Computed values

1. Nb2CrFe (P4/mmm), (110) surface, 8.6 Å film: PBEsol mean distance to the nearest neighbour 2.545 Å, distance between the film's outermost nuclei 6.516 Å, shortest distance between two atoms 2.452 Å
2. Al4 Sr1(100) surface (I4/mmm), slab thickness = 6.6 Å: r2SCAN mean distance to the nearest neighbour 2.816 Å, distance between the film's outermost nuclei 4.747 Å, shortest distance between two atoms 2.623 Å